{"compound": "Ni8Al", "space_group": "#139", "system": "N_i^0 defect, 27-atom host supercell, Ni-rich regime", "method": "SevenNet-0 (machine-learned potential)", "formation energy [eV]": 0.9}